Simulation summary

Task: estimate the r2SCAN result for a neutral Pt vacancy (site 3 of 3) in RhPt5In2 in Pbam (32-atom cell, from the pure elements).
Answer: energy of formation 1.2 eV

Q: What does r2SCAN+rVV10 give for a neutral missing Se atom (site 3 of 4) in Pt1 S2 Se4 Sn2 in No. 156 (63-atom supercell, elemental reference states)?
A: The energy of formation is 2.4 eV.

Q: What does r2SCAN+SOC give for the neutral S self-interstitial in Pb4 S4 Se1 Sn1 in No. 8 (30-atom supercell, elemental reference states) (remark: doubtful: it includes the strain energy of another functional's geometry)?
A: The energy of formation is 1.2 eV.

Q: What does r2SCAN give for a neutral missing C atom (site 1 of 2) in C3 Hf5 Sn2 in No. 2 (30-atom supercell, elemental reference states)?
A: The energy of formation is 3.5 eV.

Task: estimate the HSE06 result for a neutral Tl vacancy (site 2 of 3) in Tl2CN2 in P-1 (30-atom cell, from the pure elements) (remark: doubtful: it includes the strain energy of another functional's geometry).
Answer: energy of formation 1.7 eV

Task: estimate the HSE06+D3(BJ) result for the neutral La self-interstitial in Cl3 H2 I1 La2 in No. 156 (32-atom supercell, elemental reference states) (remark: doubtful: it includes the strain energy of another functional's geometry).
Answer: energy of formation 1.6 eV

Task: estimate the optB88-vdW result for a neutral missing Sn atom in Ga1 N2 Sn1 Zr4 in No. 187 (32-atom supercell, elemental reference states) (remark: doubtful: it includes the strain energy of another functional's geometry).
Answer: energy of formation 1.7 eV

Task: estimate the LDA result for a neutral K interstitial in K5PdO2Br in P4/mmm (36-atom cell, from the pure elements) (remark: doubtful: it includes the strain energy of another functional's geometry).
Answer: energy of formation 0.5 eV

Q: What does MS0 give for a neutral missing Pt atom in Pd1 Pt1 Zr6 in No. 200 (32-atom supercell, elemental reference states) (remark: doubtful: it includes the strain energy of another functional's geometry)?
A: The energy of formation is 5.1 eV.

Q: What does SevenNet-0 (machine-learned potential) give for the neutral Se self-interstitial in F3 Se1 Sr3 in No. 148 (28-atom supercell, elemental reference states)?
A: The energy of formation is -4.9 eV.

Task: estimate the PBEsol result for a neutral Ca-on-Ta antisite in Ca2LaTaN4 in Pmn21 (32-atom cell, from the pure elements).
Answer: energy of formation 7.3 eV

Task: estimate the MACE-MPA-0 (machine-learned potential) result for a neutral missing Rh atom in Hf1 Rh2 Y2 in No. 127 (30-atom supercell, elemental reference states).
Answer: energy of formation 2.2 eV

Q: What does HSE06 give for a neutral W-on-Co antisite defect (site 1 of 4) in Co9 Nb2 W1 in No. 123 (48-atom supercell, elemental reference states) (remark: doubtful: it includes the strain energy of another functional's geometry)?
A: The energy of formation is 0.5 eV.

Task: estimate the HSE06 result for the neutral Fr self-interstitial in Fr2 Pt1 Te2 in No. 71 (35-atom supercell, elemental reference states) (remark: doubtful: it includes the strain energy of another functional's geometry).
Answer: energy of formation 2.2 eV

Q: What does PBEsol give for a neutral missing Ga atom in Al2 Ga1 In1 N4 in No. 82 (32-atom supercell, elemental reference states)?
A: The energy of formation is 7.2 eV.

Q: What does BEEF-vdW give for a neutral missing Zr atom (site 3 of 4) in C1 N2 Zr3 in No. 187 (36-atom supercell, elemental reference states) (remark: doubtful: it includes the strain energy of another functional's geometry)?
A: The energy of formation is 7.6 eV.